Calculations on Ga4P2AsSb (P-42m, #111) with GFN1-xTB (tight binding) yield a C44 of 36.32 GPa, a ν (Hill average) of 0.308, a HV (empirical estimate) of 4.217 GPa, a longitudinal sound velocity vl (polycrystalline) of 4.686 km s⁻¹, a vt (polycrystal) of 2.469 km s⁻¹ and a Debye temperature from elastic constants of 283.5 K.
Calculations on La5Ag (P4/mmm, #123) (biaxial ε∥ = +3%, (110) plane) with MS-B86bl yield a cell volume per atom of 34.3 Å³ per atom.
With DFT-r2SCAN, we obtain for La3YIn4S12 (Pm) a heat of formation of -1.63 eV atom⁻¹.
With TM, we obtain for TiAu3In2 (P4/mmm) (remark: doubtful: it includes the strain energy of another functional's geometry) a heat of formation of -0.24 eV atom⁻¹.